Simulation summary

With r²SCAN, we obtain for carbon on the oxygen site with added hydrogen near the interface of a-Al2O3 on a-InGaZnO4 (6.3 Å into the amorphous InGaZnO4 from interface 2) (remark: one site in one model; shallow levels aren't counted; the passivant doesn't stay bonded at the defect; the defect moves or rebonds away from this site; its depth differs with its charge) a lowest-formation-energy charge state across the whole amorphous InGaZnO4 band gap of 7 e.